- gas-phase DEA channel Al(CF3)Cl + e⁻ → AlCl⁻ + CF3: PBE0-D3(BJ)//ωB97X-D3(BJ) (remark: not checked against measurements) thermodynamic threshold energy at 0 K 1.02 eV
- gas-phase DEA channel Ni(CO)(PF3) + e⁻ → Ni(CO)⁻ + PF3: ωB97M-V//ωB97X-D3(BJ) (remark: not checked against measurements) thermodynamic threshold energy at 0 K 1.15 eV